Calculated properties

| Formula | Space group | Case | lab value | Method | Remark | Result |
|---|---|---|---|---|---|---|
| Ba5In4Te4S7 | Imm2 | - | - | r2SCAN+rVV10, corrected for spin-orbit coupling | - | formation energy per atom -1.57 eV per atom |
| CdI2-type ZrSe2 | - | - | - | B3LYP | it relaxed far from the starting structure; the highest of several in any direction | ω_LO(Γ) 255 cm^-1 |
| diamond cubic Si | - | - | refractive index 3.4 (diamond, 300 K) | DFT (PBE) | of the electrons alone, at long wavelengths | index of refraction 3.60; birefringence δ 0.000 |
| C16 Zr2Ni | I4/mcm | - | C33 144.8 GPa (single crystal, 293 K), C44 23.99 GPa (single crystal, 293 K), C66 9.66 GPa (single crystal, 293 K) | revPBE+D3 | - | elastic constant C33 181 GPa; elastic constant C44 31.1 GPa; elastic constant C66 11.5 GPa |
| potassium silicide K4Si23 | Pm-3n | - | - | revPBE+D3 | - | formation energy per atom -0.07 eV per atom |
| TeI4 | I4_1/amd | - | TeI4 (phase not stated): formation enthalpy -42 kJ/mol (298 K, e.m.f. of galvanic cells) | HSE06, corrected for spin-orbit coupling | - | formation energy per atom -0.12 eV per atom |
| IrS2 | Pnma | on the r2SCAN structure | optical gap 0.9 eV (orthorhombic, polycrystal, p-type) | LC-ωPBE | - | calculated smallest valence-to-conduction band separation at the same k-point 5.58 eV |
| CdI2-type SnSe2 | - | - | formation enthalpy -124.7 kJ/mol (298 K) | HSEsol | - | formation energy per atom -0.41 eV per atom |
| Cr3B4 | Immm | - | - | LAK | - | Cr spin moment 1.86 Bohr magnetons |
| θ-CuAl2 | I4/mcm | - | a = 6.067, c = 4.877 Å (θ) | r2SCAN+D3 | - | unit-cell parameter a 5.959 angstrom; unit-cell parameter c 4.772 angstrom |
| ZnCr2O4 | Fd-3m | - | - | revPBE+D3 | - | Cr spin moment 2.34 Bohr magnetons |
| scheelite-type BaWO4 | I4_1/a | - | - | PBE+U | - | high-frequency dielectric constant 3.38 |
| antifluorite Mg2Ge | Fm-3m | - | formation enthalpy -114 kJ/mol | optB86b-vdW | - | formation energy per atom -0.30 eV per atom |
| antifluorite Rb2O | Fm-3m | - | a = 6.74 Å (fluorite, X-ray diffraction) | rev-vdW-DF2 | - | unit-cell parameter a 6.748 angstrom |
| Tl3AsSe3 | R3m | - | - | r2SCAN+rVV10 | - | formation energy per atom -0.37 eV per atom |
| MnPd intermetallic | Pm-3m | - | MnPd (CuAuI type, P4/mmm): ordered moment 4.4 μB (for Mn, 298 K, neutron diffraction) | MS2 | - | Mn spin moment 3.96 Bohr magnetons |
| neodymium aluminum germanide NdAlGe | I4_1md | - | - | r2SCAN+rVV10 | - | formation energy per atom -0.80 eV per atom |
| ScOs2 intermetallic | P6_3/mmc | - | - | revPBE | - | Os spin moment 0.00 Bohr magnetons |
| pyrope (Mg3Al2Si3O12) | - | - | a = 11.459 Å (garnet, 298 K, X-ray diffraction) | HSE06 hybrid DFT | - | unit-cell parameter a 11.446 angstrom |
| cubic AlAs | - | - | static permittivity 10.06 (zincblende) | BLYP | - | static dielectric constant ε_0 11.7 |
| gillespite I (BaFeSi4O10) | - | - | - | PBE0 | - | modulus of elasticity in shear (isotropic) 29.8 GPa; tensile modulus (isotropic) 80.3 GPa; aggregate Poisson's ratio 0.348; elastic constant C11 175 GPa; elastic constant C12 87.4 GPa; elastic constant C13 56.4 GPa |
| rock salt CsH | - | - | formation enthalpy -49.91 kJ/mol | vdW-DF2 | - | formation energy per atom -0.31 eV per atom |
| bcc Fe | Im-3m | - | ordered moment 2.2 μB (for Fe, polarized neutron diffraction) | vdW-DF2 | - | Fe spin moment 2.25 Bohr magnetons |
| zircon-type YVO4 | - | - | - | B3LYP | - | high-frequency dielectric constant 3.74 |